First-principles data

When a freestanding (001)-oriented monoclinic HfO2 (P21/c) thin film with a thickness of 6 cation layers (both in-plane lattice parameters strained by +3%, bare faces) is calculated with r²SCAN+rVV10 (remark: not checked against measurements), the surface energy (mean of both faces, relative to the equally strained crystal) is 2.05 J/m², the energy relative to the bulk monoclinic (P21/c) phase without strain is 680.4 meV per cation, the energy of the equally strained crystal that it was cut from relative to the bulk monoclinic (P21/c) phase without strain is 83.9 meV per cation and the magnitude of the difference between its faces' vacuum levels is 0.00 eV. We ran r²SCAN+rVV10 on a freestanding (100)-oriented monoclinic ZrO2 (P21/c) thin film with a thickness of 6 cation layers (exchange of one O for 2 Cl on both faces, 1 per face per 28 Å² cell) (remark: not checked against measurements) and found that its surface energy (mean of both faces, relative to the crystal and free HCl and H2O at 0 K) is 1.01 J/m², its energy relative to the bulk monoclinic (P21/c) phase and free HCl and H2O at 0 K is 290.2 meV per cation, its energy change from the bare film (per O replaced by 2 Cl, taking up HCl and giving off H2O, negative if favorable) is -1.631 eV, its magnitude of the difference between its faces' vacuum levels is 0.00 eV and its change in ionisation energy from the bare film (from the bulk band edge, mean of both faces) is 1.13 eV. We ran LDA on r²SCAN+rVV10 geometries on a free-standing (101) film of 5 cation layers cut from tetragonal (P42/nmc) Hf0.5Zr0.5O2 (indexed on a 3.6 × 3.6 × 5.2 Å cell, Hf and Zr in alternate planes, with 1 × (O added as a peroxide) on each face per 45 Å² cell) (remark: not checked against measurements) and found that its surface energy (mean of both faces, relative to the crystal and free O2 at 0 K) is 1.27 J/m², its energy relative to the bulk monoclinic (P21/c) phase and free O2 at 0 K is 440.8 meV per cation, its energy of the crystal that it was cut from relative to the bulk monoclinic (P21/c) phase is 84.7 meV per cation, its energy change from the bare film (per O added as a peroxide, taking up O2, negative if favorable) is -0.502 eV and its magnitude of the difference between its faces' vacuum levels is 0.01 eV.